First-principles data

formula	case	theory	normal stress (at 18% strain) [GPa]	normal stress (at 19.5% strain) [GPa]
Co substituting for Cu at the Σ5 (310)[001] symmetric tilt grain boundary in fcc Cu	one Co atom per 0.20 nm² of boundary, pulled along its normal at 0 K with the lateral lattice held, 40-site bicrystal 3.6 Å across at its narrowest with boundaries 12 Å apart, strain counted from the clean bicrystal's length, tension positive	GGA-PBEsol	20.1	20.6